When Ca2AuN in #63 is calculated with DFT-r2SCAN, the crystal density is 6.16 g/cc, the decomposition energy ΔEd (compound minus competing phases) is -38 meV per atom, the crystal binding energy relative to isolated atoms is 4.01 eV/atom and the electronic density of states at the Fermi level N(EF) is 0.08 per eV per atom.

When YAc3Sb2 in P-4m2 is calculated with DFT-PBEsol, the crystal density is 8.17 g/cc and the electronic density of states at the Fermi level N(EF) is 0.95 per eV per atom.

When GaCl in Cmcm is calculated with DFT-r2SCAN, the crystal density is 3.52 g/cc and the crystal binding energy relative to isolated atoms is 2.81 eV/atom.

We ran DFT-r2SCAN on LiNiN in P-6m2 and found that its crystal density is 3.48 g/cc and its crystal binding energy relative to isolated atoms is 3.75 eV/atom.

We ran r2SCAN+rVV10 on Rb2Li4Zn2Te7 in #10 and found that its crystal density is 4.54 g/cc, its decomposition energy ΔEd (compound minus competing phases) is 47 meV per atom and its crystal binding energy relative to isolated atoms is 2.80 eV/atom.

We ran DFT-r2SCAN on La3Cd5Zn in #189 and found that its crystal density is 7.33 g/cc, its decomposition energy ΔEd (compound minus competing phases) is 16 meV per atom and its electronic density of states at the Fermi level N(EF) is 0.84 per eV per atom.

When Na2Tl in #164 is calculated with DFT-r2SCAN, the crystal density is 4.42 g/cc, the crystal binding energy relative to isolated atoms is 1.46 eV/atom and the electronic density of states at the Fermi level N(EF) is 0.47 per eV per atom.

We ran DFT-r2SCAN on Li15Ge4 in #220 and found that its crystal density is 2.16 g/cc, its decomposition energy ΔEd (compound minus competing phases) is -11 meV per atom, its crystal binding energy relative to isolated atoms is 2.42 eV/atom and its electronic density of states at the Fermi level N(EF) is 0.33 per eV per atom.

When fergusonite lanthanum niobate is calculated with DFT-r2SCAN, the crystal density is 5.85 g/cc, the decomposition energy ΔEd (compound minus competing phases) is -84 meV per atom and the crystal binding energy relative to isolated atoms is 7.05 eV/atom. Experiment gives it a density of 5.906 g/cm³ (monoclinic, powder, X-ray density, XRD unit cell).

We ran DFT-r2SCAN on HoPd2In in Fm-3m and found that its crystal density is 10.77 g/cc, its decomposition energy ΔEd (compound minus competing phases) is -21 meV per atom and its electronic density of states at the Fermi level N(EF) is 0.46 per eV per atom.

When Sr2H2ICl in #99 is calculated with DFT-r2SCAN, the crystal density is 4.03 g/cc, the decomposition energy ΔEd (compound minus competing phases) is 17 meV per atom and the crystal binding energy relative to isolated atoms is 3.38 eV/atom.

When BaHgSnS4 in #40 is calculated with r2SCAN+rVV10, the crystal density is 4.97 g/cc, the decomposition energy ΔEd (compound minus competing phases) is 4 meV per atom and the crystal binding energy relative to isolated atoms is 3.72 eV/atom. Experimentally, BaHgSnS4 (β, orthorhombic) has a density of 5.01 g/cm³ (calculated from X-ray cell).

We ran DFT-r2SCAN on BaPd2Si2 in P4/nmm and found that its crystal density is 6.46 g/cc, its crystal binding energy relative to isolated atoms is 4.57 eV/atom and its electronic density of states at the Fermi level N(EF) is 0.46 per eV per atom.

We ran DFT-r2SCAN on Mg3Ga2N4 in #164 and found that its crystal density is 4.32 g/cc, its decomposition energy ΔEd (compound minus competing phases) is 131 meV per atom and its crystal binding energy relative to isolated atoms is 4.00 eV/atom.

When Pb2(BO3)Br in #150 is calculated with DFT-r2SCAN, the crystal density is 6.27 g/cc, the decomposition energy ΔEd (compound minus competing phases) is -24 meV per atom and the crystal binding energy relative to isolated atoms is 4.88 eV/atom.

When K3LuSi2O7 in P63/mmc is calculated with DFT-r2SCAN, the crystal density is 3.86 g/cc, the decomposition energy ΔEd (compound minus competing phases) is -59 meV per atom and the crystal binding energy relative to isolated atoms is 5.71 eV/atom.